{"formula": "cadmium selenide (CdSe)", "sg": "P4₂/mnm, No. 136", "case": "[110], [001] shear strain component = +3.6%", "xc": "HSE12", "remark": "without LO-TO splitting", "highest zone-center phonon [cm-1]": 192}
{"formula": "Rb4AlGa3Si2Ge2", "sg": "Imm2", "xc": "DFT (PBEsol)", "remark": "without LO-TO splitting", "highest zone-center phonon [cm-1]": 428}
{"formula": "SrRh₂B₂N", "sg": "I4/mmm, No. 139", "case": "pressure: 5 GPa", "xc": "DFT (PBEsol)", "remark": "without LO-TO splitting", "highest zone-center phonon [cm-1]": 1226}
{"formula": "LiTiPtTl", "sg": "F4̄3m, No. 216", "xc": "DFT (PBEsol)", "remark": "without LO-TO splitting", "highest zone-center phonon [cm-1]": 371}